[r2SCAN meta-GGA] hP6-tungsten diboride(10-10) surface, 10.1 Å thick film: D(E) averaged from about 0.2 eV below to about 0.2 eV above EF = 0.206 states/eV per atom
[r²SCAN+SOC] Nb2RuTe4(110) surface (C2/m), 3.5 Å thick film: D(E) averaged from about 0.2 eV below to about 0.2 eV above EF = 1.300 states/eV per atom
[DFT-LDA] MgHfAs2 (R-3m), (10-10) surface, 6.6 Å film: D(E) averaged from about 0.2 eV below to about 0.2 eV above EF = 0.413 states/eV per atom
[HSE06 hybrid DFT] Hf2MoPd (P4/mmm): D(E) averaged from about 0.2 eV below to about 0.2 eV above EF = 0.530 states/eV per atom, average electron speed at the Fermi level = 5.203 10⁵ m/s
[r2SCAN meta-GGA] La2RhPdGe4 (Amm2): D(E) averaged from about 0.2 eV below to about 0.2 eV above EF = 0.466 states/eV per atom
[DFT (PBEsol)] PtNi3(100) surface (I4/mmm), 7.2 Å thick film: D(E) averaged from about 0.2 eV below to about 0.2 eV above EF = 1.685 states/eV per atom, spin polarization near EF = -69.73 %, maximum local spin moment = 0.768 Bohr magnetons
[DFT-LDA] WNi3 (P6_3/mmc): D(E) averaged from about 0.2 eV below to about 0.2 eV above EF = 0.956 states/eV per atom
[WC] HfAuCuIn (F-43m): D(E) averaged from about 0.2 eV below to about 0.2 eV above EF = 0.336 states/eV per atom, average electron speed at the Fermi level = 7.110 10⁵ m/s
[DFT (PBEsol)] TaNiGe(010) surface (Pnma), 5.6 Å thick film: D(E) averaged from about 0.2 eV below to about 0.2 eV above EF = 0.763 states/eV per atom
[r2SCAN meta-GGA] InSnBi(110) surface (F-43m), 12.9 Å thick film: D(E) averaged from about 0.2 eV below to about 0.2 eV above EF = 0.421 states/eV per atom
[r²SCAN+SOC] Y4AsTe3(100) surface (I4/mmm), 9.0 Å thick film (remark: doubtful): D(E) averaged from about 0.2 eV below to about 0.2 eV above EF = 0.439 states/eV per atom
[r2SCAN meta-GGA] CrRu3(100) surface (Imm2), 8.0 Å thick film (remark: doubtful: a missing or small moment may come from starting with too little spin, or none): D(E) averaged from about 0.2 eV below to about 0.2 eV above EF = 1.125 states/eV per atom
[DFT (PBEsol)] VHf2NbC4(010) surface (C2/m), 6.3 Å thick film: D(E) averaged from about 0.2 eV below to about 0.2 eV above EF = 0.358 states/eV per atom
[r²SCAN+SOC] ZrTiGe(001) surface (I4/mmm), 22.3 Å thick film: D(E) averaged from about 0.2 eV below to about 0.2 eV above EF = 0.999 states/eV per atom
[HSE03] TiMo2 (P-3m1): D(E) averaged from about 0.2 eV below to about 0.2 eV above EF = 0.864 states/eV per atom, average electron speed at the Fermi level = 4.537 10⁵ m/s
[r2SCAN meta-GGA] V4Rh (C2/m), (010) surface, 6.2 Å film: D(E) averaged from about 0.2 eV below to about 0.2 eV above EF = 1.110 states/eV per atom